First-principles data

| crystal | case | method | remark | result |
|---|---|---|---|---|
| In-Ga-O in the amorphous phase (In:Ga at. ratio 1:1) | O vacancy (charge +1; the missing O was bonded to 1 In and 2 Ga; nearest metals Ga at 1.6 Å, In at 2.1 Å, Ga at 2.8 Å, In at 3.4 Å and Ga at 3.5 Å) | DFT-r2SCAN | not checked against measurements; a learned potential made the glass | standard deviation of the full EPR spectrum due to In, Ga and H hyperfine splittings 107.3 mT; rms EPR linewidth ΔB_rms (whole pattern, In, Ga and H hyperfine structure, top-contributing nucleus left out) 60.5 mT; spin participation number divided by the number of atoms in the cell (N ≈ 180) 0.045 |
| gaseous Ir(dmae) | name: (2-dimethylaminoethoxo)iridium | CCSD(T)//ωB97X-D3(BJ) | not checked against measurements; a ground state's spin is unsure | adiabatic electron affinity EA_ad 0.56 eV; vertical detachment energy of the anion 1.10 eV |
| NiSi(010) surface step CHCHNH2(ad) → CHCHNH(ad) + H(ad) (Ni/Si-terminated, cell edges b < a < c) | - | optB88-vdW//rev-vdW-DF2 | the same calculation in rev-vdW-DF2 missed its lab check | reaction barrier measured from the adsorbed reactant 0.56 eV |
| interstitial Cl near the interface of Si4O5N2 on Si(001) | 0.1 Å into the Si from interface 2, bonded to 1 Si at charge +1, bonded to 1 Si at charge -1 | DFT-HSE06 | one site in one model; includes a wider rearrangement of the stack; the defect moves or rebonds away from this site; not converged with the cell's size; this method missed its lab check; includes rebonding | ΔQ between the relaxed geometries of charge states +1 and -1 19.8 amu^½ Å |